Calculated properties

1. first TS of the aqueous B(OH)$_2$-OB(OH)$_2$ + H$_3$PO$_4$ reaction (B-O bond breaking, cluster model of B$_2$O$_3$), 3 further explicit waters, etchant at 1 mol/L, associative path; at this point: B-O forms: ωB97M-V/SMD//B3LYP-D4 WBI of the B–O bond to the leaving group 0.82, central B atomic charge (IAO) 0.90 e, intrinsic atomic orbital (IAO) charge of the departing oxygen -0.74 e, Wiberg bond index (WBI) for the incipient B–O bond 0.36
2. first transition state in the aqueous cleavage of the B-O bond of B(OH)2-OSi(OH)3 (a cluster model of borosilicate glass) by HF with H3PO4, 3 further explicit waters, etchant at 1 mol/L, its parts already together, associative path; at this point: B-F forms: ωB97M-V/SMD//B3LYP-D4 WBI of the B–O bond to the leaving group 0.89, central B atomic charge (IAO) 0.93 e, intrinsic atomic orbital (IAO) charge of the departing oxygen -0.88 e, Wiberg bond index (WBI) for the incipient B–F bond 0.27
3. first transition state in the aqueous cleavage of the B-O bond of B(OH)F-OSi(OH)3 (a cluster model of borosilicate glass) by F⁻, 3 further explicit waters, etchant at 1 mol/L, associative path; at this point: B-F forms: ωB97M-V/SMD//B3LYP-D4 WBI of the B–O bond to the leaving group 0.96, central B atomic charge (IAO) 1.02 e, intrinsic atomic orbital (IAO) charge of the departing oxygen -0.88 e, Wiberg bond index (WBI) for the incipient B–F bond 0.15
4. second transition state in the aqueous cleavage of the B-O bond of B(OH)2-OSi(OH)3 (a cluster model of borosilicate glass) by HF, 3 further explicit waters, etchant at 1 mol/L, associative path; at this point: H transfer: ωB97M-V/SMD//B3LYP-D4 WBI of the B–O bond to the leaving group 0.58, central B atomic charge (IAO) 0.96 e, intrinsic atomic orbital (IAO) charge of the departing oxygen -0.82 e
5. first transition state in the aqueous cleavage of the B-O bond of [B(OH)3-OSiH3]⁻ (a cluster model of borosilicate glass) by HF with H3O⁺, 3 further explicit waters, etchant at 1 mol/L, its parts already together, dissociative path; at this point: B-O breaks: ωB97M-V/SMD//B3LYP-D4 WBI of the B–O bond to the leaving group 0.34, central B atomic charge (IAO) 0.91 e, intrinsic atomic orbital (IAO) charge of the departing oxygen -0.83 e
6. first intermediate in the aqueous cleavage of the B-O bond of B(OH)2-OH by H2O2 (keeping its O-O bond), 3 further explicit waters, etchant at 1 mol/L, associative path; at this point: adduct: ωB97M-V/SMD//B3LYP-D4 WBI of the B–O bond to the leaving group 0.73, central B atomic charge (IAO) 0.90 e, intrinsic atomic orbital (IAO) charge of the departing oxygen -0.74 e
7. second intermediate in the aqueous cleavage of the B-O bond of B(OH)2-OSi(OH)3 (a cluster model of borosilicate glass) by HF with HCl, 3 further explicit waters, etchant at 1 mol/L, its parts already together, associative path; at this point: adduct: ωB97M-V/SMD//B3LYP-D4 WBI of the B–O bond to the leaving group 0.51, central B atomic charge (IAO) 0.98 e, intrinsic atomic orbital (IAO) charge of the departing oxygen -0.77 e, WBI of the newly formed B–F bond 0.75
8. second intermediate in the aqueous cleavage of the B-O bond of B(OH)F-OSi(OH)3 (a cluster model of borosilicate glass) by acid hydrolysis with H3O⁺, 3 further explicit waters, etchant at 1 mol/L, associative path; at this point: adduct: ωB97M-V/SMD//B3LYP-D4 WBI of the B–O bond to the leaving group 0.54, central B atomic charge (IAO) 0.98 e, intrinsic atomic orbital (IAO) charge of the departing oxygen -0.80 e
9. the first intermediate in the aqueous cleavage of the B-O bond of B(OH)2-OSi(OH)3 (a cluster model of borosilicate glass) by H2PO4⁻, 3 further explicit waters, etchant at 1 mol/L, associative path; at this point: adduct: ωB97M-V/SMD//B3LYP-D4 WBI of the B–O bond to the leaving group 0.79, central B atomic charge (IAO) 0.87 e, intrinsic atomic orbital (IAO) charge of the departing oxygen -0.91 e
10. B(OH)$_2$–OB(OH)$_2$ in an aqueous environment, initial state, bond at the dash not yet attacked: ωB97M-V/SMD//B3LYP-D4 WBI of the B–O bond to the leaving group 0.90, central B atomic charge (IAO) 1.00 e, intrinsic atomic orbital (IAO) charge of the departing oxygen -0.74 e, orbital energy of the HOMO -11.818 eV, LUMO energy (may be a diffuse state) 0.534 eV
11. the third transition state in the aqueous cleavage of the B-O bond of B(OH)2-OSi(OH)3 (a cluster model of borosilicate glass) by water (helped by H2PO4⁻), 3 further explicit waters, etchant at 1 mol/L, associative path; at this point: B-O breaks and H transfer: ωB97M-V/SMD//B3LYP-D4 WBI of the B–O bond to the leaving group 0.56, central B atomic charge (IAO) 0.89 e, intrinsic atomic orbital (IAO) charge of the departing oxygen -0.85 e
12. intermediate in the aqueous cleavage of the B-O bond of B(OH)2-OSi(OH)3 (a cluster model of borosilicate glass) by water (helped by HF), 3 further explicit waters, etchant at 1 mol/L, associative path; at this point: adduct: ωB97M-V/SMD//B3LYP-D4 WBI of the B–O bond to the leaving group 0.81, central B atomic charge (IAO) 0.91 e, intrinsic atomic orbital (IAO) charge of the departing oxygen -0.90 e
13. second intermediate in the aqueous cleavage of the B-O bond of B(OH)2-OSi(OH)3 (a cluster model of borosilicate glass) by H2PO4⁻, 3 further explicit waters, etchant at 1 mol/L, associative path; at this point: adduct: ωB97M-V/SMD//B3LYP-D4 WBI of the B–O bond to the leaving group 0.50, central B atomic charge (IAO) 0.89 e, intrinsic atomic orbital (IAO) charge of the departing oxygen -0.78 e
14. the second transition state in the aqueous cleavage of the B-O bond of B(OH)2-OSi(OH)3 (a cluster model of borosilicate glass) by acetic acid, 3 further explicit waters, etchant at 1 mol/L, associative path; at this point: H transfer: ωB97M-V/SMD//B3LYP-D4 WBI of the B–O bond to the leaving group 0.60, central B atomic charge (IAO) 0.88 e, intrinsic atomic orbital (IAO) charge of the departing oxygen -0.81 e
15. first intermediate in the aqueous cleavage of the B-O bond of B(OH)2-OPO(OH)2 (a cluster model of borophosphosilicate glass) by water, 3 further explicit waters, in pure water, associative path; at this point: adduct: ωB97M-V/SMD//B3LYP-D4 WBI of the B–O bond to the leaving group 0.73, central B atomic charge (IAO) 0.92 e, intrinsic atomic orbital (IAO) charge of the departing oxygen -0.86 e
16. third transition state in the aqueous cleavage of the B-O bond of B(OH)2-OPO(OH)2 (a cluster model of borophosphosilicate glass) by OH⁻, 3 further explicit waters, etchant at 1 mol/L, associative path; at this point: B-O breaks: ωB97M-V/SMD//B3LYP-D4 WBI of the B–O bond to the leaving group 0.32, central B atomic charge (IAO) 0.91 e, intrinsic atomic orbital (IAO) charge of the departing oxygen -1.01 e
17. second transition state in the aqueous cleavage of the B-O bond of B(OH)F-OSi(OH)3 (a cluster model of borosilicate glass) by H3PO4, 3 further explicit waters, etchant at 1 mol/L, associative path; at this point: 2 H transfers: ωB97M-V/SMD//B3LYP-D4 WBI of the B–O bond to the leaving group 0.68, central B atomic charge (IAO) 0.95 e, intrinsic atomic orbital (IAO) charge of the departing oxygen -0.84 e
18. aqueous [BF2(OH)-OH]⁻, before any attack on the bond shown by the dash: ωB97M-V/SMD//B3LYP-D4 WBI of the B–O bond to the leaving group 0.82, central B atomic charge (IAO) 1.02 e, intrinsic atomic orbital (IAO) charge of the departing oxygen -0.84 e, orbital energy of the HOMO -10.565 eV, LUMO energy (may be a diffuse state) 0.765 eV
19. first transition state in the aqueous cleavage of the B-O bond of [BF(OH)2-OH]⁻ by HF, 3 further explicit waters, etchant at 1 mol/L, dissociative path; at this point: B-O breaks: ωB97M-V/SMD//B3LYP-D4 WBI of the B–O bond to the leaving group 0.29, central B atomic charge (IAO) 0.98 e, intrinsic atomic orbital (IAO) charge of the departing oxygen -0.70 e
20. second transition state in the aqueous cleavage of the B-O bond of B(OH)2-OPO(OH)2 (a cluster model of borophosphosilicate glass) by water, 3 further explicit waters, in pure water, associative path; at this point: H transfer: ωB97M-V/SMD//B3LYP-D4 WBI of the B–O bond to the leaving group 0.69, central B atomic charge (IAO) 0.91 e, intrinsic atomic orbital (IAO) charge of the departing oxygen -0.88 e
21. second transition state in the aqueous cleavage of the B-O bond of B(OH)2-OSi(OH)3 (a cluster model of borosilicate glass) by OH⁻ with N(CH3)4⁺, 3 further explicit waters, etchant at 1 mol/L, its parts already together, associative path; at this point: B-O breaks: ωB97M-V/SMD//B3LYP-D4 WBI of the B–O bond to the leaving group 0.24, central B atomic charge (IAO) 0.91 e, intrinsic atomic orbital (IAO) charge of the departing oxygen -1.00 e